r²SCAN with half a core hole predicts that an O atom (of a hydroxyl; neighbours Zn at 1.96 Å (which has 5 O), Ga at 2.10 Å (5 O), Zn at 2.40 Å (5 O); H at 0.973 Å; 0.97 Å from the defect) at interstitial H (charge +1; as a hydroxyl; nearest metals Zn at 2.4 Å, Ga at 2.7 Å, Zn at 2.8 Å, Ga at 2.8 Å and Zn at 2.9 Å) in low-density amorphous InGaZnO4 (5.53 g/cm³) (broadening of 1 eV, energy axis shifted so the ZnO peak matches experiment) (remark: not checked against measurements; a learned potential made the glass) has an O K-edge absorption cross section at the 1st of 2 peaks of 0.95 Mb and an O K-edge XAS peak cross-section (peak 2 of 2) of 1.27 Mb.